1. a shorted capacitor of wurtzite ZnO (0001) between Ti-ended TiC(111) electrodes, 8 cation planes thick, rock-salt TiC strained to fit the film, single domain: LDA on r2SCAN+rVV10 geometries (remark: the same calculation in HSE06 missed its lab check; the electrode is strained by up to 5.7%; an interface reacted; sensitive to the k-mesh; a band edge is near the Fermi level in r2SCAN+rVV10, so carriers may spill into the film) conduction-band offset from the electrode Fermi level (P away from the interface) -1.31 eV, electron Schottky barrier height with polarization pointing toward the interface 0.06 eV, depth of the valence-band maximum below the electrode Fermi level (P away from the interface) 2.06 eV, hole injection barrier at the electrode to which the polarization points 0.69 eV